{"compound": "first intermediate in the aqueous cleavage of the In-O bond of In(OH)2(H2O)-OZn(OH)(H2O)2 (a cluster model of an oxide of In, Ga, Zn or Sn, such as IGZO or ITO) by HF2⁻", "system": "3 further explicit waters, etchant at 1 mol/L, a path on which the metal first binds the new group; at this point: with the bond whole and a new group other than water on the metal", "method": "ωB97M-V/SMD//B3LYP-D4", "In-O Wiberg bond order (bond to the leaving group)": 0.40, "intrinsic atomic orbital charge on the central In [e]": 1.59, "intrinsic atomic orbital charge on the leaving O [e]": -0.99, "In-F Wiberg bond order (new bond)": 0.36}